Calculated properties

CHGNet 0.3.0 (machine-learned potential) predicts that ordered Sn0.25Ge0.5Si0.25O2 (P-1) (+1% biaxial strain parallel to (001)) has a total energy per atom referenced to zero strain of 1.877 meV/atom and a mean in-plane stress σ∥ (positive = tensile) of 2.967 GPa.

DFT (PBE) gives AgIn (P-6m2) ((11-20) biaxial strain, ε∥ = +2%, ε⊥ = 0) (remark: doubtful) a total energy per atom referenced to zero strain of 6.372 meV/atom.